[DFT (r2SCAN)] orthorhombic Ga5Al4SbAs6P2 (Imm2, orthorhombic), (1 9 2) slab: E_surf = 0.8 J m-2